When InN (indium nitride) (space group F-43m) is calculated with PBE0, the calculated band gap is 0.99 eV. Experiment gives it a band gap of 0.61 eV (zincblende, direct).
When SrPbHf2O6 (strontium lead hafnium oxide) (space group Pmm2) is calculated with PBEsol, the calculated band gap is 3.25 eV.